| Formula | Case | Theory | Remark | Result |
|---|---|---|---|---|
| SiO2/Si3N4 | Si atom (bonded to 1 O at 1.79 Å and 4 N at 1.79 to 2.00 Å; bonded to the added O; 3.2 Å into the amorphous Si3N4 from the interface) at interstitial O (charge -2; 2.6 Å into the amorphous Si3N4 from the interface) in a stack | PBEsol ΔSCF on HSE06 geometries | atoms' shifts narrowly missed their lab check; one small model of the interface; the frozen core made Si's shifts 12% too large in test molecules | core-level Si 2p binding-energy shift (relative to the mean line inside the amorphous Si3N4 without the defect) -0.60 eV; initial-state part of the Si 2p shift (relative to the mean line inside the amorphous Si3N4 without the defect) -0.56 eV; final-state (screening) part of the Si 2p shift (relative to the mean line inside the amorphous Si3N4 without the defect) -0.04 eV |
| nitrided 4H-SiC(11-20)/SiO2 stack | Si atom (bonded to 1 H at 1.78 Å and 4 C at 1.90 to 1.95 Å; bonded to the added H; 6.8 Å into the 4H-SiC from the interface) at interstitial H (charge -1; 6.8 Å into the 4H-SiC from the interface) in a stack | r²SCAN ΔSCF on HSE06 geometries | atoms' shifts narrowly missed their lab check; one small model of the interface; the frozen core made Si's shifts 12% too large in test molecules | core-level Si 2p binding-energy shift (relative to the mean line inside the 4H-SiC without the defect) -0.54 eV |